Simulation summary

An O atom (bonded to 3 In; 3.55 Å from the defect) at an O vacancy with one H 2.6 Å away (charge -1; as H on metal; the missing O was bonded to 3 In and 1 Ga; the metals nearest to the vacant site are In at 1.7 Å, Ga at 2.2 Å, In at 2.2 Å, Ga at 2.5 Å and Ga at 3.5 Å) in amorphous In-Ga oxide (In:Ga = 2:1) was studied in r2SCAN meta-GGA (remark: such values missed their lab check; a learned potential made the glass; metals trap two of the electrons, and in HSE06 such forms are almost never as stable as charge +1; the sign means little, as η is near 1), where its C_Q(¹⁷O) equals 3.29 MHz and its EFG tensor asymmetry equals 0.90.
gaseous GaClI2 (name: chlorodiiodogallium) was studied in G0W0@ωB97X-D3(BJ)//ωB97X-D3(BJ) (remark: not checked against measurements), where its electron binding energy of occupied level 8, numbered downward from the highest with degenerate levels taken together equals 12.7 eV, its electron binding energy of occupied level 9, numbered downward from the highest with degenerate levels taken together equals 15.4 eV, its electron binding energy of occupied level 10, numbered downward from the highest with degenerate levels taken together equals 21.4 eV, its electron binding energy of occupied level 11, numbered downward from the highest with degenerate levels taken together equals 21.8 eV, its electron binding energy of occupied level 12, numbered downward from the highest with degenerate levels taken together equals 25.0 eV and its electron binding energy of occupied level 13, numbered downward from the highest with degenerate levels taken together equals 28.0 eV.